{"formula": "an O vacancy with added H near the interface of amorphous SiO2 on amorphous InGaZnO4", "case": "1.3 Å into the amorphous InGaZnO4 from interface 1", "xc": "r²SCAN", "remark": "one site in one model; the passivant doesn't stay bonded at the defect; includes a wider rearrangement of the stack; not checked against measurements", "hydrogen binding energy (positive when bound, relative to the free atom) for a charge-conserving reaction at q = +1 [eV]": 3.67}
{"formula": "Cl on S's site with added H near the interface of amorphous HfO2 on monolayer MoS2", "case": "1.3 Å into the monolayer MoS2 from interface 1", "xc": "r2SCAN+rVV10", "remark": "one site in one model; includes a wider rearrangement of the stack; not checked against measurements", "hydrogen binding energy (positive when bound, relative to the free atom) for a charge-conserving reaction at q = 0 [eV]": 2.77, "hydrogen binding energy (positive when bound, relative to the free atom) for a charge-conserving reaction at q = -1 [eV]": 2.38}
{"formula": "an N dangling bond (backed by two Si) with added H near the interface of Si3N4 on Si(001)", "case": "0.4 Å into the amorphous Si3N4 from interface 1", "xc": "HISS", "remark": "one site in one model; the defect moves or rebonds away from this site; a lower structure may be missing; not checked against measurements", "hydrogen binding energy (positive when bound, relative to the free atom) for a charge-conserving reaction at q = 0 [eV]": 3.32, "energy gained on binding a free hydrogen atom when the Fermi level lies at the valence band maximum of silicon [eV]": 2.86, "E_b vs. free H atom (E_F at Si midgap, positive if bound) [eV]": 3.32, "E_bind (isolated H atom reference, E_F = E_CBM(Si), > 0 if bound) [eV]": 2.77}
{"formula": "an O vacancy with added H near the interface of amorphous HfO2 on amorphous In3GaZn2O8", "case": "1.2 Å into the amorphous In3GaZn2O8 from interface 1", "xc": "HSE", "remark": "one site in one model; the defect moves or rebonds away from this site; a lower structure may be missing; the passivant doesn't stay bonded at the defect; a nearby site is lower; a lower state of another sort isn't counted; includes a wider rearrangement of the stack; its depth differs with its charge; not checked against measurements", "binding energy of H relative to a free H atom (positive if bound), Fermi level at the VBM of amorphous In₃GaZn₂O₈ [eV]": 3.12}
{"formula": "N on Si's site with added H near the interface of SiO2 on Si(001)", "case": "2.8 Å into the Si from interface 1", "xc": "HISS", "remark": "one site in one model; includes a wider rearrangement of the stack; not checked against measurements", "hydrogen binding energy (positive when bound, relative to the free atom) for a charge-conserving reaction at q = 0 [eV]": 3.30, "energy gained on binding a free hydrogen atom when the Fermi level lies at the valence band maximum of silicon [eV]": 3.12, "E_b vs. free H atom (E_F at Si midgap, positive if bound) [eV]": 3.30, "E_bind (isolated H atom reference, E_F = E_CBM(Si), > 0 if bound) [eV]": 2.78}
{"formula": "missing O atom with H added, near the boundary of amorphous Al₂O₃ on amorphous InGaZnO₄", "case": "in the amorphous InGaZnO₄, 2.5 Å away from interface 2", "xc": "r²SCAN", "remark": "one site in one model; a nearby site is lower; a lower state of another sort isn't counted; a lower structure may be missing; the passivant doesn't stay bonded at the defect; includes a wider rearrangement of the stack; its depth differs with its charge; not checked against measurements", "binding energy of H relative to a free H atom (positive if bound), Fermi level at the VBM of amorphous InGaZnO₄ [eV]": 5.47, "E_bind of H (isolated-atom reference, positive = stable against loss of the atom), E_F at mid-gap of amorphous InGaZnO₄ [eV]": 4.71}
{"formula": "near-interface N_O plus H in an a-HfO₂/a-InGaZn₄O₇ stack", "case": "in the amorphous InGaZn₄O₇, 2.7 Å away from interface 1", "xc": "HSE", "remark": "one site in one model; not checked against measurements", "hydrogen binding energy (positive when bound, relative to the free atom) for a charge-conserving reaction at q = 0 [eV]": 4.25, "energy required to remove the H atom to a free atom, with the Fermi level at the CBM of amorphous InGaZn₄O₇ [eV]": 3.73}
{"formula": "an In vacancy with added H near the interface of amorphous HfO2 on amorphous In2O3", "case": "3.0 Å into the amorphous In2O3 from interface 1", "xc": "r²SCAN", "remark": "one site in one model; includes a wider rearrangement of the stack; not checked against measurements", "energy required to remove the H atom to a free atom, with the Fermi level at the CBM of amorphous In₂O₃ [eV]": 6.35}